DFT results

Formula	Symmetry	Method	Formation energy from the elements [eV atom⁻¹]
BeHgZn2S4	R3m	r2SCAN+rVV10	-0.8